TASK gives the (110) surface plane of wolframite-type TaScO4 (11.0 Å film) an ionization potential of 6.63 eV.

N12-SX predicts that the (110) surface plane of RaTe (Fm-3m) (12.6 Å film) has an ionization potential of 4.00 eV.

WC gives the (010) surface plane of AlScY2O6 (P21/c) (11.1 Å film) an ionization potential of 5.97 eV.

r2SCAN meta-GGA predicts that the (010) surface plane of Nb2Te3 (C2/m) (5.5 Å film) has an ionization potential of 4.61 eV.

SOGGA gives the (100) surface plane of Bi2Ba2S5 (C2/m) (11.8 Å film) an ionization potential of 3.77 eV.

DFT-LDA gives the (100) surface of SrGeV2O8 (C2/m) (12.6 Å film) an ionization potential of 6.72 eV.

r2SCAN+rVV10 gives a 2D sheet of Al2Mg2S2Se3 (P-3m1) (2 layers) an ionization potential of 5.05 eV.

DFT (PBEsol) predicts that the (010) surface plane of GdF3 (Pnma) (3.5 Å film) has an ionization potential of 8.80 eV.